Compound & Functional & Remark & dTS(Ir-C), breaking bond [Å] & Transition-state imaginary-mode wavenumber with immobile slab atoms, sign dropped [cm^-1] & net atomic Bader charges summed over the adsorbate in the transition state [e] & Zero-point energy correction to the forward activation energy [eV] \\
\hline
transfer of the cyclo-CH₂CH₂CHCHCH₂CHCHCH ligand from the Ir adatom of Ir(cyclo-CH₂CH₂CHCHCH₂CHCHCH)* to the Ir(100) surface & rev-vdW-DF2 & DFT didn't follow the whole path & 2.09 & 55 & -0.01 & -0.10 \\